When the surface reaction CH$_{3}$CH$_{2}$I(ads) → C$_{2}$H$_{5}$(ads) + I(ads) on Cp-covered Ru(0001) (1.9 Cp nm⁻²) (1.59 nm² cell) is calculated with harmonic transition-state theory on RPBE//rev-vdW-DF2 (remark: further bonds break past the saddle), the log10(k$_{f}$/s⁻¹) at 200 °C is 11.9, the log10(k$_{f}$/s⁻¹) at 300 °C is 12.1, the log10(k$_{f}$/s⁻¹) at 400 °C is 12.2 and the 300 °C reverse rate constant per site at unit coverages, log10(k/s⁻¹) is 2.5.
We ran RPBE + harmonic transition-state theory on rescaled r2SCAN geometries and vibrations on Cl migration by the interstitial mechanism in Ni2Si [Pnma] (in the fastest direction, along [010]) (remark: not checked against measurements; the small cell strains the interstitial, raising its energy; the small cell strains the saddle, raising its energy; an unconverged hop may be higher; most of the impurity would be trapped at vacancies, so a measured diffusivity would be lower) and found that its log10 diffusivity (m²/s, T = 100 °C) is -13.1, its log10 diffusivity (m²/s, T = 400 °C) is -10.2, its log10 diffusivity (m²/s, T = 800 °C) is -8.7, its activation energy for diffusion from the Arrhenius slope at 400 °C is 0.50 eV and its log₁₀[D₀/(m² s⁻¹)] at 400 °C is -6.4.
When the reaction O-H* + WF6 → O-WF5* + HF (first ligand exchange) on GaN(0001), with OH on three in four of the top Ga atoms and H2O on the rest (1.05 nm² cell) is calculated with RPBE//r2SCAN+rVV10 (remark: r2SCAN+rVV10 missed its lab check on barriers; a higher saddle may lie on the way; other bonds change too; the polar slab has an unscreened field), the activation energy with respect to the adsorbed reactant is 0.93 eV, the E$_{TS}$ − E(separated reactants) is 1.02 eV, the reverse barrier relative to an intermediate state is 1.02 eV and the effective energy barrier including the desorption step (largest climb from any state to any later state) is 1.02 eV.
We ran r2SCAN on r2SCAN+rVV10 geometries on a surface Al atom (bonded to 3 N, and to P of the adsorbate; 1.7 Å below the adsorbate-free surface's top heavy atom) beside intact adsorbed PH3 on AlN(0001) with 0.75 F per top-layer Al atom (coverage 1.00 per nm²) (remark: the slab has an unscreened polarization field; a bond of the surface opens) and found that its Al Bader charge (ground state) is 2.36 e and its final-state partial charge on Al from Bader analysis, including the charge of the core hole is 2.44 e.